Simulation summary

Crystal; Space group; Case; experiment; Theory; Result
Ca4Po3Te; Pm-3m; -; -; DFT (PBEsol); volume per atom 33.0 Å³ per atom
cesium rubidium silver phosphide (CsRbAgP); Ama2; -; -; DFT (PBEsol); "hole effective mass mh* harmonically averaged over directions 1.780 mₑ; Voigt–Reuss–Hill shear modulus 8.27 GPa; E_Hill 21.93 GPa; maximum zone-centre vibrational frequency of the computational cell 291.4 cm-1; Voigt-Reuss-Hill Poisson ratio ν_VRH 0.325; polycrystalline longitudinal sound velocity 2.622 km/s"
S7 Se1 Sn3 Ti1; R3m; chlorine at the sulfur position (Cl_S) (site 3 of 3), 1 in every 14 substituted; -; DFT (r2SCAN); "calculated width of the largest electronic gap close to EF 0.737 eV; calculated occupied-unoccupied gap 0.000 eV"
thallium mercury tin telluride (Tl₂HgSnTe₄); I-42m; -; a = 8.397, c = 7.157 Å (tetragonal); hybrid DFT (HSE06); "lattice constant a 8.624 Å; length of lattice vector c 7.286 Å; crystallographic density Dx 7.590 g cm⁻³; average distance from each atom to its closest neighbor 2.999 Å; minimum nearest-neighbour distance 2.774 Å"